{"formula": "cubic CdTe", "case": "(001) biaxial strain, ε_∥ = +1%, ε_⊥ = 0", "xc": "PBEsol", "mean distance to the nearest neighbour [Å]": 2.834, "shortest distance from Cd to its first shell of neighbours [Å]": 2.834, "longest distance from Cd to its first shell of neighbours [Å]": 2.834}
{"formula": "Al3NP2", "sg": "P3m1", "case": "(11-20) biaxial strain, ε_∥ = +1.6%, ε_⊥ = 0", "xc": "r2SCAN", "mean distance to the nearest neighbour [Å]": 2.143, "shortest distance from N to its first shell of neighbours [Å]": 1.907, "longest distance from N to its first shell of neighbours [Å]": 2.224}
{"formula": "half-Heusler HfPtGe", "case": "under uniaxial strain of +2.4% in the [001] direction, other dimensions fixed", "xc": "PBEsol", "mean distance to the nearest neighbour [Å]": 2.668, "shortest distance from Pt to its first shell of neighbours [Å]": 2.668, "longest distance from Pt to its first shell of neighbours [Å]": 2.668}
{"formula": "MoP", "sg": "P-6m2", "case": "+1.6% uniaxial strain along [0001], other dimensions held", "xc": "PBEsol", "mean distance to the nearest neighbour [Å]": 2.455, "shortest distance from P to its first shell of neighbours [Å]": 2.455, "longest distance from P to its first shell of neighbours [Å]": 2.455}
{"formula": "CaCN2", "sg": "R-3m", "case": "in the unit cell of CdCN2", "xc": "PBEsol", "mean distance to the nearest neighbour [Å]": 1.512, "mean distance from the Ca site to its 6 nearest neighbours [Å]": 2.365}
{"formula": "MgAuSn", "sg": "P63mc", "case": "on the lattice of YAuSn", "xc": "PBEsol", "mean distance to the nearest neighbour [Å]": 2.788, "mean distance from the Mg site to its 14 nearest neighbours [Å]": 3.346}
{"formula": "MgZn2O3", "sg": "I-4m2", "case": "(100) biaxial strain, ε_∥ = +2%, ε_⊥ = 0", "xc": "PBEsol", "mean distance to the nearest neighbour [Å]": 1.997, "shortest distance from Zn to its first shell of neighbours [Å]": 2.000, "longest distance from Zn to its first shell of neighbours [Å]": 2.008}
{"formula": "wurtzite BeO", "sg": "P63mc", "case": "-1.5% biaxial strain in the (0001) plane, other dimensions held", "xc": "PBEsol", "mean distance to the nearest neighbour [Å]": 1.626, "shortest distance from O to its first shell of neighbours [Å]": 1.626, "longest distance from O to its first shell of neighbours [Å]": 1.645}